Simulation summary

compound & symmetry & theory & remark & result \\
\hline
monoclinic CoSb$_2$F$_8$ & C2/m, #12 & r2SCAN+U+rVV10 & - & effective electron mass in the b direction 1.8 m₀; electron mass 4° off the c-axis 1.8 m₀; effective electron mass at 4° to the a* axis 7.8 m₀ \\
Ru2TaIn & P4/mmm & r2SCAN & - & average Bader volume of Ru 18.1 Å3; average Bader volume of Ta 12.7 Å3; average Bader volume of In 15.5 Å3 \\
orthorhombic thallium cerium mercury telluride (TlCeHgTe$_3$) & Cmcm, #63 & r2SCAN+rVV10 & - & volume 33.8 Å³/atom \\
hexagonal neodymium cobalt boride (Nd$_3$Co$_{13}$B$_2$) & P6/mmm, #191 & r2SCAN & - & abs. cross section per particle volume (small sphere in water, 400–700 nm) 15 μm²/μm³; abs. cross section per particle volume (small sphere in water, 700–1350 nm) 4.2 μm²/μm³ \\
tetragonal lanthanum scandium gold germanide (La$_2$ScAu$_3$Ge$_4$) & P$\bar{4}$m2, #115 & r2SCAN & - & imaginary part of the interband dielectric function at 0.5 eV 43; imaginary part of the interband dielectric function at 0.75 eV 36; imaginary part of the interband dielectric function at 1 eV 26; imaginary part of the interband dielectric function at 1.25 eV 21; imaginary part of the interband dielectric function at 1.5 eV 23; imaginary part of the interband dielectric function at 2 eV 21 \\
monoclinic Ca-La-Rh compound Ca$_3$LaRh & C2/m, #12 & r2SCAN & - & average Bader volume of Ca 24.5 Å3; average Bader volume of La 50.7 Å3; average Bader volume of Rh 52.1 Å3 \\
TiPt2Ga2 & Pmmn & r2SCAN & - & mean imaginary part of the interband dielectric function from 800 to 2500 nm 32 \\
monoclinic thallium lanthanum yttrium sulfide (Tl$_2$LaYS$_4$) & P2/m, #10 & r2SCAN+rVV10 & - & volume 27.3 Å³/atom \\
orthorhombic Rh-Zn-In compound Rh$_6$ZnIn$_5$ & Cmmm, #65 & r2SCAN & - & unscreened intraband plasma energy 4.64 eV; minimum principal-axis bare plasma energy ħω_p,min 4.57 eV; lowest volume plasmon energy E$_p$ 12.64 eV; negative of the ratio of the real to the imaginary part of the permittivity at 633 nm 0.00; percentage of solar radiation absorbed by an opaque slab 46 %; visible light transmission (VLT) through a 10 nm film 28 % \\
Zr5NbFe4 & P4/mmm & r2SCAN & metallic, and in good metals electrons carry most of the heat & bulk-to-shear modulus ratio 2.50; v$_l$ 4.97 km s⁻¹; transverse acoustic velocity 2.54 km s⁻¹; average acoustic velocity 2.84 km s⁻¹; Debye temperature T$_D$ 329 K; minimum lattice contribution to the thermal conductivity 0.84 W/m-K \\
tetragonal Co-Ni-Al compound CoNiAl$_2$ & P4/mmm, #123 & r2SCAN & - & volume 11.6 Å³/atom \\
orthorhombic Pd-Pt-Sn compound Pd$_3$Pt$_3$Sn$_2$ & Pmmm, #47 & r2SCAN & - & number of electrons in occupied 4d states per Pd atom 9.3; Pd 4d-band center vs. E$_F$ (occupied states) -2.95 eV; number of electrons in occupied 5d states per Pt atom 9.1; Pt 5d-band center vs. E$_F$ (occupied states) -3.18 eV; number of electrons in occupied 5s states per Sn atom 1.4; Sn 5s-band center vs. E$_F$ (occupied states) -7.82 eV \\
cubic La-Pd-Au compound LaPdAu$_4$ & F$\bar{4}$3m, #216 & r2SCAN & - & imaginary part of the interband dielectric function at 0.5 eV 53; imaginary part of the interband dielectric function at 0.75 eV 37; imaginary part of the interband dielectric function at 1 eV 30; imaginary part of the interband dielectric function at 1.25 eV 27; imaginary part of the interband dielectric function at 1.5 eV 24; imaginary part of the interband dielectric function at 2 eV 16 \\
BaN2 & I4/mmm & r2SCAN & - & closest N–N contact distance 1.24 angstrom; shortest Ba–N bond length 2.70 angstrom \\
Ca3Al2N4 & P212121 & r2SCAN & - & valence-band separation E$_{v1}$ − E$_{v2}$ 0.00 eV \\
tetragonal zinc manganese tungsten nitride (Zn$_2$MnWN$_4$) & I$\bar{4}$2m, #121 & r2SCAN & - & number of electrons in occupied 2p states per N atom 4.5; mean energy of the filled nitrogen 2p states measured from the valence band edge -4.22 eV \\